According to CCSD(T)//ωB97X-D3(BJ), the dissociation of an isolated ZrH2F molecule into ZrHF and H⁻ upon capture of a free electron (remark: not checked against measurements) has a thermochemical threshold energy at 0 K of 2.48 eV.

At the CCSD(T)//ωB97X-D3(BJ) level, F⁺ fragment ion production via e⁻ + NiF2 → NiF + F⁺ + 2e⁻ in the gas phase (remark: not checked against measurements) shows a thermochemical threshold energy at 0 K of 22.55 eV.

According to r2SCAN-D4//ωB97X-D3(BJ), the gas-phase ion-pair formation e⁻ + GeHMeCl2 → GeHMeCl⁺ + Cl⁻ + e⁻ (remark: not checked against measurements) has a thermochemical threshold energy at 0 K of 8.06 eV.

At the B2GP-PLYP-D3(BJ)//ωB97X-D3(BJ) level, the gas-phase ion-pair formation e⁻ + CoCp(C2H4) → CoCp⁻ + C2H4⁺ + e⁻ (remark: not checked against measurements; spin-contaminated; a structure keeps a stray imaginary mode) shows a thermochemical threshold energy at 0 K of 10.84 eV.

According to B2GP-PLYP-D3(BJ)//ωB97X-D3(BJ), the gas-phase dissociative ionization e⁻ + AsH2(NMe2) → AsH2⁺ + NMe2 + 2 e⁻ (remark: not checked against measurements) has a thermochemical threshold energy at 0 K of 11.63 eV.

According to B2GP-PLYP-D3(BJ)//ωB97X-D3(BJ), the gas-phase dissociative ionization e⁻ + Ir(C5Me5)(cod) → Ir(C5Me5)⁺ + cod + 2 e⁻ (cod: 1,5-cyclooctadiene) (remark: not checked against measurements) has a thermochemical threshold energy at 0 K of 11.19 eV.

According to B2GP-PLYP-D3(BJ)//ωB97X-D3(BJ), the electron-impact fragmentation of C2F3Cl gas into the cation CFClCF⁺ and the atomic anion F⁻ (parent molecule: chlorotrifluoroethylene) (remark: not checked against measurements; a ground state's spin is unsure) has a thermochemical threshold energy at 0 K of 11.66 eV.

According to B2GP-PLYP-D3(BJ)//ωB97X-D3(BJ), the gas-phase dissociative ionization e⁻ + MoCpF → MoCp + F⁺ + 2 e⁻ (remark: not checked against measurements) has a thermochemical threshold energy at 0 K of 24.00 eV.

At the r2SCAN-D4//ωB97X-D3(BJ) level, the reaction Ir(SiH3)(CO)2(g) + e⁻ → Ir(SiH3)(CO)(g) + CO⁺(g) + 2e⁻ (remark: not checked against measurements) shows a thermochemical threshold energy at 0 K of 16.11 eV.

According to r2SCAN-D4//ωB97X-D3(BJ), the gas-phase dissociative electron attachment e⁻ + TiCpH2 → TiCpH + H⁻ (remark: not checked against measurements) has a thermochemical threshold energy at 0 K of 1.77 eV.

According to B2GP-PLYP-D3(BJ)//ωB97X-D3(BJ), the gas-phase ion-pair formation e⁻ + Rh(MeCp)(CO)2 → Rh(MeCp)(CO)⁻ + CO⁺ + e⁻ (remark: not checked against measurements) has a thermochemical threshold energy at 0 K of 14.97 eV.

At the r2SCAN-D4//ωB97X-D3(BJ) level, the dissociation of an isolated ScH3 molecule into ScH2 and H⁻ upon capture of a free electron (remark: not checked against measurements) shows a thermochemical threshold energy at 0 K of 2.23 eV.